DFT results

Ta-Mo compound Ta4Mo3 (R-3m, rhombohedral), (0001) face, 13.1 Å thick layer
functional: HSE06
density of states within about 0.2 eV of the Fermi level: 0.700 states/eV per atom